DFT results

We ran DFT (PBEsol) on weberite Na2NiCrF7 and found that its net moment is 0.45 μB per atom.